Calculated properties

Ca$_4$AuZn$_3$ [Pmm2] by r²SCAN -> resistivity times mean free path along worst axis 24.7 ×10⁻¹⁶ Ω m²
Pd8Sb2Te [C2/m] by r²SCAN -> resistivity times mean free path along worst axis 29.5 ×10⁻¹⁶ Ω m²
Mg$_2$AlSn [P2$_1$/m] by r²SCAN -> resistivity times mean free path along worst axis 36.1 ×10⁻¹⁶ Ω m²
Bi$_3$Se$_2$S$_2$ [C2/m] by r2SCAN+rVV10 -> resistivity times mean free path along worst axis 95.4 ×10⁻¹⁶ Ω m²
SrRh2Ga5 [Immm] by r²SCAN -> resistivity times mean free path along worst axis 17.3 ×10⁻¹⁶ Ω m²
BaSr$_2$Ca$_9$ [P4/mmm] by r²SCAN -> resistivity times mean free path along worst axis 34.7 ×10⁻¹⁶ Ω m², spin polarisation of current 9 %
La$_3$Mg$_2$Au$_2$Si$_4$ [Immm] by r²SCAN -> resistivity times mean free path along worst axis 51.7 ×10⁻¹⁶ Ω m²
Ba$_2$Au$_4$Zn$_3$In [P$\bar{4}$m2] by r²SCAN -> resistivity times mean free path along worst axis 32.9 ×10⁻¹⁶ Ω m²
LaPd4Ga6 [P-6m2] by r²SCAN -> resistivity times mean free path along worst axis 19.5 ×10⁻¹⁶ Ω m²
Sr$_4$Tl$_2$N [I4$_1$/amd] by r²SCAN -> resistivity times mean free path along worst axis 197 ×10⁻¹⁶ Ω m²
Ba$_3$PdGa$_2$ [C2/c] by r²SCAN -> resistivity times mean free path along worst axis 87.8 ×10⁻¹⁶ Ω m²
Nb$_2$PtSe$_4$S$_2$ [C2/m] by r2SCAN+rVV10 -> resistivity times mean free path along worst axis 989 ×10⁻¹⁶ Ω m²
Ag14ZnSi [Amm2] by r²SCAN -> resistivity times mean free path along worst axis 14.9 ×10⁻¹⁶ Ω m²
Sm2MgGe2 [P4/mbm] by r²SCAN -> resistivity times mean free path along worst axis 48.1 ×10⁻¹⁶ Ω m²
Ta$_5$Ru [P4/mmm] by r²SCAN -> resistivity times mean free path along worst axis 21.3 ×10⁻¹⁶ Ω m²
V$_2$ZnC [P6$_3$/mmc] by r²SCAN -> resistivity times mean free path along worst axis 28.2 ×10⁻¹⁶ Ω m²
Ba$_2$Ir$_2$Sn [C2/c] by r²SCAN -> resistivity times mean free path along worst axis 262 ×10⁻¹⁶ Ω m²
Sr$_2$Co$_3$RuGe$_4$ [P$\bar{4}$m2] by r²SCAN -> resistivity times mean free path along worst axis 29.7 ×10⁻¹⁶ Ω m²
V$_2$RuPd$_6$ [C2/m] by r²SCAN -> resistivity times mean free path along worst axis 13.3 ×10⁻¹⁶ Ω m², spin polarisation of current -1 %
LaSi$_3$ [Cmcm] by r²SCAN -> resistivity times mean free path along worst axis 76.0 ×10⁻¹⁶ Ω m²
La$_2$FeRu$_2$ [Immm] by r²SCAN -> resistivity times mean free path along worst axis 23.4 ×10⁻¹⁶ Ω m²
HfZrCoSi$_2$ [C2/m] by r²SCAN -> resistivity times mean free path along worst axis 62.6 ×10⁻¹⁶ Ω m²
Th$_2$Tl [I4/mcm] by r²SCAN -> resistivity times mean free path along worst axis 22.3 ×10⁻¹⁶ Ω m²
ZrMnAs [Pnma] by r²SCAN -> resistivity times mean free path along worst axis 26.1 ×10⁻¹⁶ Ω m²